Task: estimate the transition-state theory on r2SCAN+rVV10 result for the reaction O-TaCl4* + H2O → O-TaCl3(OH)* + HCl (co-reactant's ligand exchange; following O-H* + TaCl5 → O-TaCl4* + HCl; the grafted Ta is bonded to one O and two OH of the surface) on hydroxylated α-Al$_{2}$O$_{3}$(0001) with 15.3 bridging OH per nm² (1.37 nm² supercell) (remark: this method missed its lab check on barriers; a higher saddle may lie on the way; a lower path may exist).
Answer: log10 of the reaction rate per free site (s⁻¹) from the gas phase at 1 Torr and 100 °C -1.0, log10 of the reaction rate per free site (s⁻¹) from the gas phase at 1 Torr and 200 °C -0.4, log10 of the reaction rate per free site (s⁻¹) from the gas phase at 1 Torr and 300 °C -0.1, log10 of the reaction rate per free site (s⁻¹) from the gas phase at 1 Torr and 400 °C 0.2, decadic logarithm of the unimolecular rate constant (s⁻¹) for reaction of the adsorbed complex at 100 °C -0.3 and decadic logarithm of the unimolecular rate constant (s⁻¹) for reaction of the adsorbed complex at 200 °C 2.3

Task: estimate the r²SCAN result for an O atom (bonded to 1 In and 2 Ga; 2.80 Å from the defect) at an O vacancy with one H 2.6 Å away (charge -1; as H on metal; the missing O was bonded to 3 In; the metals nearest to the vacant site are In at 1.5 Å, In at 2.0 Å, In at 2.3 Å, Ga at 3.1 Å and Zn at 3.2 Å) in amorphous In-Ga-Zn oxide (In:Ga:Zn = 2:3:1) (remark: such values missed their lab check; a learned potential made the glass; metals trap two of the electrons, and in HSE06 such forms are almost never as stable as charge +1; the sign means little, as η is near 1).
Answer: oxygen-17 quadrupolar coupling C_Q -4.46 MHz and η$_{Q}$ 0.97

Task: estimate the LAK on r2SCAN geometries result for an H atom (of a hydroxyl; nearest O at 0.995 and 1.73 Å; its O has Zn at 2.05 Å (which has 5 O), In at 2.15 Å (5 O), In at 2.21 Å (5 O)) at interstitial H (charge -1; as a hydroxyl; nearest metals In at 2.5 Å, In at 2.5 Å, Zn at 2.5 Å, In at 2.6 Å and In at 2.7 Å) in amorphous In-Ga-Zn oxide (In:Ga:Zn = 5:1:3) (remark: such values missed their lab check, which had only other elements; a learned potential made the glass; it may ionize in a larger cell; metals trap two of the electrons, and in HSE06 such forms are almost never as stable as charge +1; includes a lasting rearrangement of the glass).
Answer: ²H quadrupole coupling constant C_Q 0.196 MHz and η$_{Q}$ 0.04

Q: What does r2SCAN+rVV10 give for the reaction Ta-O-H* + SiH3(NiPr2) → Ta-O-SiH3* + HNiPr2 (next cycle's ligand exchange; following O-H* + TaCl5 → O-TaCl4* + HCl and then O-TaCl4* + H2O → O-TaCl3(OH)* + HCl and then O-TaCl3(OH)* + H2O → O-TaCl2(OH)2* + HCl and then O-TaCl2(OH)2* + H2O → O-TaCl(OH)3* + HCl and then O-TaCl(OH)3* + H2O → O-Ta(OH)4* + HCl; the grafted Ta is bonded to one O and one OH of the surface) on SiO$_{2}$(101) (α-cristobalite, 4.9 single silanols/nm²) (1.63 nm² supercell)?
A: The E$_{HOMO}$ (slab, vs. vacuum, before reaction) is -7.53 eV, the vacuum-aligned lowest empty level of the slab before the surface reaction is -1.79 eV, the vacuum-referenced highest occupied level of the reacted slab once any volatile product has desorbed is -7.65 eV and the lowest unoccupied energy level of the product slab with respect to vacuum, without any gaseous by-product is -1.91 eV.

Task: estimate the HSE06 result for fluorine at the oxygen position complexed with carbon at the oxygen position in c-indium(III) oxide (charge 0, spin 1/2, about C1 symmetry, nucleus: O with 4 In at 2.13 to 2.22 Å, 3.42 Å from the atom with the most spin) (remark: this charge is never the stable one).
Answer: integrated p spin density inside the atomic PAW sphere 0.025 electrons

Task: estimate the LAK with a full core hole on r2SCAN geometries result for an O atom (neighbours In at 2.18 Å (which has 6 O), In at 2.18 Å (6 O), In at 2.39 Å (6 O), In at 2.50 Å (6 O)) in amorphous In-Zn oxide (In:Zn = 5:1) (defect-free, quenched sample 2, 1 eV broadening, energy scale calibrated to ZnO's measured peak) (remark: not checked against measurements; a learned potential made the glass).
Answer: maximum cross-section σ$_{max}$ of the 1st of 3 O K-edge absorption peaks 1.11 Mb, O K-edge XAS peak cross-section (peak 2 of 3) 0.69 Mb and photoabsorption cross-section σ at the 3rd of 3 O K-edge peaks 0.70 Mb

Task: estimate the r2SCAN+rVV10 result for wurtzite GaN alloyed with Ca and Si at 16.7% and 16.7% of the cation sites, respectively ((0001) thin film under 0% biaxial strain, one quasirandom Ga$_{32}$Ca$_{8}$Si$_{8}$N$_{48}$ supercell).
Answer: average Born dynamical charge of Ga transverse to the c axis 2.68 e, average Born effective charge of Ga along the c axis 2.77 e, average Born dynamical charge of Ca transverse to the c axis 2.21 e, average Born effective charge of Ca along the c axis 2.28 e, average Born dynamical charge of Si transverse to the c axis 3.17 e and average Born effective charge of Si along the c axis 3.23 e

Task: estimate the HSE06 on r2SCAN geometries result for an O atom (bonded to 2 In and 1 Zn; 2.39 Å from the defect) at an O vacancy (charge 0; the missing O was bonded to 3 In and 1 Zn; nearest metals Zn at 1.8 Å, In at 1.8 Å, In at 2.5 Å, In at 2.7 Å and Zn at 3.8 Å) in amorphous In-Zn oxide (In:Zn = 2:1) (remark: such values missed their lab check; a learned potential made the glass).
Answer: oxygen-17 quadrupolar coupling C_Q 4.28 MHz

Task: estimate the HISS result for a V_O filled by one H in amorphous In-Nb-O, In:Nb = 5:1 (mean across sites) (remark: a learned potential made the glass; not checked against measurements).
Answer: minimum one-step migration barrier of H from a metal cation to a lattice oxygen, giving OH, in the +1 charge state 1.50 eV and easiest single-hop barrier for hydrogen migration among the metal cations, charge state +1 1.57 eV

Task: estimate the ωB97M-V//r2SCAN+rVV10 result for the ligand transfer F* + ZrCl4 → Cl* + ZrFCl3, which hands Cl to a top Zn atom (originally bonded to 4 F and 1 O) on fluorinated wurtzite ZnO(10-10), with 11.9 F per nm² (1.34 nm² cell) (remark: not checked against measurements; the surface is metastable, as it has a lower form).
Answer: ΔE (separated reactants → separated products) -0.79 eV, E(adsorbed products) − E(separated reactants) -2.56 eV and desorption energy of the volatile product 1.76 eV

Q: What does HSE06 (partly with r2SCAN force constants) + T-matrix and Boltzmann transport give for a cobalt interstitial defect in cubic boron arsenide (1 × 10^20 defects per cm^3, each with charge +1 and 2 unpaired electrons, no phonon scattering by free carriers) (remark: the same calculation in r2SCAN missed its lab check on dopants that give free carriers; leaves out scattering by the defect's spin or reorientation; from a small supercell, whose images affect the defect strongly)?
A: The relative lowering of the 300 K lattice thermal conductivity is 90 % and the added lattice thermal resistivity Δ(1/κ$_{L}$) at 300 K is 5.7 m K/kW.

Q: What does rev-vdW-DF2//r2SCAN+rVV10 give for SiH$_{2}$Cl$_{2}$ adsorbed on GaN(10$\bar{1}$0) with one OH on each top Ga and one H on each top N (coverage 1.01 per nm², reacted: split into SiOH3Cl (with OH from the surface, unbound) and Cl (on Ga), 1 Si-Cl bond opened) (remark: not checked against measurements; other products may be lower)?
A: The reactive adsorption energy E$_{ads}$ vs. gas-phase adsorbate (more negative = stronger binding) is -1.34 eV.

Q: What does r²SCAN give for polar orthorhombic (Pca21) ZrO2 with La on 12.5% of the cation sites and Mo on 6.25% of the cation sites (stress-free, one quasi-random Zr26La4Mo2O64 cell) (remark: not checked against measurements; uncertain, as one strain is very soft)?
A: The bulk modulus (Voigt–Reuss–Hill average) is 125 GPa and the Hill-averaged shear modulus is 68 GPa.

Q: What does r²SCAN give for an ordered alloy with Al on 1 of 16 Cu sites in Cu (space group Fm-3m) (neutral Cu15Al cell of symmetry Im-3m)?
A: The average lattice constant a (per host unit cell) is 3.590 Å.

Task: estimate the HSE06 result for a Ga vacancy near the interface of pseudomorphic Al0.5Ga0.5N on GaN(0001) (1.0 Å into the GaN from interface 1, the Ga face, (0001), of GaN against Al0.5Ga0.5N, at a site bonded to 4 N) (remark: one site in one model; this method missed its lab check).
Answer: 14N isotropic hyperfine interaction at the main spin-bearing atom, charge state -2 38.2 MHz

Q: What does optB88-vdW//rev-vdW-DF2 give for the reaction Rh(acac)(cod)* → Rh(cyclo[CH2CH2CHCHCH2CHCHCH])(acac)* + H* on Rh(211) precovered with 5.6 Al per nm² (1.78 nm² cell, acac: acetylacetonate, cod: 1,5-cyclooctadiene) (remark: the same calculation in rev-vdW-DF2 missed its lab check on clean surfaces' barriers; the clean surface was searched harder than the layer; it binds differently on the clean surface)?
A: The ΔE$_{a}$,app (covered − clean), with gas-phase reference states is 1.06 eV.

Q: What does HSE06-D3(BJ)//r2SCAN+rVV10 give for the reaction Hf* + 4 F* + 2 C2H6(g) → Hf vacancy + HfF2(C2H5)2(g) + 2 HF(g) at a top Hf atom (originally bonded to 6 F; already out on the surface, 6.3 Å from its lattice site) on fluorinated monoclinic HfO2(-111), with 18.3 F per nm² (in a rebuilt form of the surface, 1.31 nm² cell) (remark: r2SCAN+rVV10 missed its lab check on which materials etch; the surface has many rebuilt forms, and lower ones may exist; the surface is metastable, as it has a lower form)?
A: The energy change of the overall reaction per etched atom is 7.08 eV.

Q: What does rev-vdW-DF2 give for the conversion of adsorbed CHCHCCH(O)CH$_{2}$CH$_{2}$CC and adsorbed oxygen into adsorbed CCHCCH(O)CH$_{2}$CH$_{2}$CC and adsorbed OH on Ir(100) (remark: this method missed its lab check)?
A: The activation barrier with respect to the separately adsorbed reactants is 0.85 eV.

Task: estimate the ωB97M-V/SMD//B3LYP-D4 result for the fourth transition state in the aqueous cleavage of the Si-N bond of Si(OSiH3)3-NHSiH3 (a cluster model of silicon oxynitride) by water (helped by NH3) (3 further explicit waters, etchant at 1 mol/L, associative path; at this point: Si-N breaks).
Answer: WBI of the Si–N bond to the leaving group 0.19, IAO charge on the central Si atom 1.87 e and IAO partial charge of the leaving nitrogen atom -0.97 e

Task: estimate the HSE06 on r2SCAN geometries result for a Ga atom (neighbours O at 1.82, 1.82, 1.85 and 1.88 Å; nearest metal Zn at 2.88 Å; 4.63 Å from the defect) at an O vacancy holding one H (charge 0; as H on metal; the missing O was bonded to 1 Ga and 2 Zn; nearest metals Ga at 1.7 Å, Zn at 2.0 Å, Zn at 2.1 Å, Ga at 2.9 Å and Zn at 3.3 Å) in amorphous gallium zinc oxide with an atomic Ga:Zn ratio of 1:1 (remark: a learned potential made the glass; it may ionize in a larger cell; this form is never the stable one in HSE06).
Answer: s-like net spin within the atom's PAW radius 0.005 electrons, p component of the local spin magnetization in the PAW sphere 0.005 electrons and d-orbital spin population in the atom's PAW sphere 0.000 electrons

Task: estimate the TASK on r2SCAN geometries result for Te-substituted SnO$_{2}$ (P42/mnm, Sn-site dopant fraction x = 4.17%, N_Te = 1.1×10²¹ cm⁻³) (neutral dopants in a periodic supercell, undoped r2SCAN lattice parameters, without SOC) (remark: not checked against measurements).
Answer: mean Te-p state energy in the conduction band, E − E$_{VBM}$ 5.90 eV, bottom of the Te p level in the conduction band (above the valence band edge) 5.64 eV, top of the tellurium p level in the conduction band, referenced to the valence band top 6.27 eV, filling of the Te p level in the conduction band 0.0 % and share on Te of the Te p level in the conduction band 39 %

Task: estimate the PBE0-D3(BJ)//ωB97X-D3(BJ) result for the homogeneous gas-phase protolytic reaction between IrF$_{6}$ and H$_{2}$O$_{2}$ producing Ir(OOH)F$_{5}$ and HF (remark: the same calculation in ωB97M-V missed its lab check on activation energies; strong spin-orbit coupling is left out).
Answer: enthalpic barrier on the quartet potential energy surface at 298 K with respect to infinitely separated reactants 16.3 kJ/mol

Task: estimate the PBE0-D3(BJ)/SMD//B3LYP-D4 result for F⁻-induced cleavage of the Si-C bond of SiF$_{3}$-CH$_{2}$OH in water (cluster model of an as-deposited or plasma-treated low-k film) (plus 3 explicit H2O, etchant conc. 1 M, proceeding associatively) (remark: this method missed its lab check).
Answer: reactant-complex free energy at 25 °C, referenced to the free reactants 26.7 kJ/mol, Gibbs free energy of the first intermediate (adduct) relative to the separated reactants at 25 °C -24.9 kJ/mol, Gibbs energy of the Si–O bond-forming transition state (TS2) at 25 °C measured from the reactants at infinite separation 2.5 kJ/mol, ΔG of the second intermediate vs. separated reactants (adduct, 25 °C) -0.4 kJ/mol, ΔG$_{TS3}$ (relative to separated reactants, Si-C breaking, H transfer, T = 25 °C) 95.6 kJ/mol and relative Gibbs energy of the post-reaction complex (25 °C, separated reactants as zero) -128.4 kJ/mol

Q: What does DD-PBE0 on HSE06 geometries give for antisite nitrogen on the boron sublattice complexed with aluminum at the boron position in h-boron nitride (at the measured lattice, charge -1, spin 1/2, about C1 symmetry, nucleus: Al with 3 N at 1.80 Å, part of the defect, 2.41 Å from the atom with the most spin) (remark: this charge is never the stable one; a lower, rearranged state exists; the isotropic part lacks core polarization)?
A: The isotropic hyperfine parameter a for ²⁷Al is 407 MHz and the axial part b of the aluminum-27 hyperfine interaction (A∥ = A$_{iso}$ + 2b) is 29.3 MHz.